DFT results

ordered Zr$_{0.5}$Hf$_{0.5}$Ru in P4/mmm; optB86b-vdW; calculated band gap 0.00 eV
NiCaSi$_{3}$ in I4mm; PBEsol; bulk modulus 106 GPa
InHfS$_{2}$ in R$\bar{3}$m; PBEsol; formation energy -1.17 eV/atom
NiCoAs in P4/nmm; vdW-DF2; volume 13.8 Å³/atom
Ca$_{3}$Sr$_{5}$N$_{4}$Se in Cm; HSE06; mean distance from Ca to its 3 nearest neighbours 2.461 Å; mean distance from Sr to its 3 nearest neighbours 2.645 Å
ordered Sr$_{0.5}$Ca$_{0.5}$O in P4/mmm, 2 GPa; rigid-ion Morse (force field) (remark: without LO-TO splitting); highest zone-center phonon 509 cm-1
PbTl$_{2}$HgBr$_{4}$ in C2/m; r²SCAN (remark: without LO-TO splitting); highest zone-center phonon 126 cm-1
PbZrCdO$_{5}$ in P$\bar{1}$; PBEsol; lowest optical phonon at the zone centre (negative if imaginary) 56.68 cm⁻¹
SrHgCu2As2 in P-3m1; HSE06; lowest optical phonon at the zone centre (negative if imaginary) 58.24 cm⁻¹
AlAuS$_{2}$ in P2/c, [001] axis strained uniaxially by +1.5%; DD-PBE0; calculated band gap 1.43 eV
SnZn$_{2}$O$_{4}$ in I$\bar{4}$2m; r²SCAN; density 5.223 g/cm³; mean distance to the nearest neighbour 1.964 Å; lattice constant a 4.577 Å; lattice constant c 9.516 Å; mean distance from the Sn site to its 4 nearest neighbours 1.963 Å [experiment: SnZn2O4 (spinel, Fd-3m): density = 6.393 g/cm³ (X-ray density)]
AlRuO$_{4}$ in P2$_{1}$/c; HSE12s (remark: doubtful); volume 9.5 Å³/atom